* triclinic C6H13N3O2S [No. 2]: r2SCAN+rVV10 energy of formation -0.29 eV per atom